First-principles data

crystal; symmetry; system; measured; functional; remark; result
YSO(110); Cmce, no. 64; 5.1 Å thick film; -; LDA; doubtful: it includes the strain energy of another functional's geometry; E_surf 1.34 J m⁻²
PtIr3(11-20); R-3m, no. 166; 5.5 Å thick film; -; HSE06; -; calculated bandgap 0.00 eV
SnHgCu2S3Te; Cm, no. 8; S-site P (site 2 of 2), 1 of 12 replaced; -; r2SCAN; -; substitution energy 0.92 eV
Ni5Pt2(100); C2/m, no. 12; 7.9 Å thick film; -; PBEsol; -; E_vac − E_F 5.12 eV
zinc-blende MgSe; -; Mg-site Hf, 1 of 27 replaced; undoped MgSe (zinc blende, F-43m): band gap = 4.05 eV (300 K); DD-r2SCANH; doubtful; calculated largest gap near E_F 3.422 eV
HgCdSSe(11-20); P3m1, no. 156; 10.6 Å thick film; -; LDA; doubtful: it includes the strain energy of another functional's geometry; E_surf 0.34 J m⁻²
GaIr3Y2; R-3m, no. 166; neutral Ir antisite on the Y site, supercell of 48 atoms; -; HSEsol; -; average DOS within approximately ±0.4 eV of the Fermi level 0.483 states/eV per atom
Mo6VTi; P4/mmm, no. 123; vanadium-site Zr, 1 of 4 replaced; -; r2SCAN; -; "cell parameter a 4.444 Å; unit-cell parameter c 6.285 Å; average distance from the impurity site to the 8 nearest atoms 2.768 Å; relative change in volume per atom 1.513 %"
GaCrTaC; P-6m2, no. 187; Ta-site W, 1 of 8 replaced; -; PBEsol; -; substitution energy 0.96 eV
AlCo2Si2; P-3m1, no. 164; Al-site Zr, 1 of 9 replaced; -; SCAN+rVV10; -; average DOS within approximately ±0.4 eV of the Fermi level 0.301 states/eV per atom
Ni2VTe3; P2_1/m, no. 11; sheet, 1-layer slab; -; r2SCAN+D3(BJ); -; calculated bandgap 0.00 eV
orthorhombic PtSi; Pnma; (110) surface, 9.1 Å film; bulk PtSi (B31, Pnma): band gap = 0 eV (a metal, no gap); PBEsol; -; calculated bandgap 0.00 eV
AlGaMgSe2Te2; C2, no. 5; -; -; MS2; doubtful: it includes the strain energy of another functional's geometry; formation energy per atom -0.75 eV atom⁻¹
Y2Cu2GeSn(11-20); P3m1, no. 156; 6.5 Å thick film; -; r2SCAN+SOC; -; E_vac − E_F 4.14 eV
AlPt5(10-10); P-62m, no. 189; 12.4 Å thick film; -; PBEsol; -; average DOS within approximately ±0.2 eV of the Fermi level 1.082 states/eV per atom
Sn2Ta2S7Se; P3m1, no. 156; S-site P (site 1 of 7), 1 of 28 replaced; -; MACE-MPA-0 (machine-learned potential); doubtful: it includes the strain energy of another functional's geometry; substitution energy 1.68 eV
Ga2In2N3As(11-20); P3m1, no. 156; 7.1 Å thick film; -; r2SCAN; -; calculated smallest valence-to-conduction band gap at the same k-point 0.630 eV
Ti8PdSi2Sb4; C2; neutral Pd-on-Sb antisite, 30-atom cell, from the pure elements; -; r2SCAN; -; defect formation energy 1.56 eV
PtSn4S3Se7; Cm, no. 8; sheet, 2 ML; -; rVV10; -; calculated bandgap 0.63 eV
PtIn2; Fm-3m; Hf substituting for Pt, 1 in 8; -; PBEsol; -; substitution energy 3.18 eV
MgRuNiGa; F-43m; (110) surface, 10.5 Å film; -; r2SCAN; -; E_vac − E_F 4.33 eV
Li2TeCl6; P-31m, no. 162; sheet, 2 ML; -; r2SCAN+D3(BJ); -; E_vac − E_VBM 7.50 eV
GaNiTa(10-10); P-62m, no. 189; 5.4 Å thick film; -; HISS; -; E_vac − E_F 4.26 eV
In3Au4Sb3; P3m1, no. 156; -; -; MACE-MPA-0 (machine-learned potential); -; frequency of the lowest Γ-point optical mode (negative values denote imaginary frequencies) 17.30 1/cm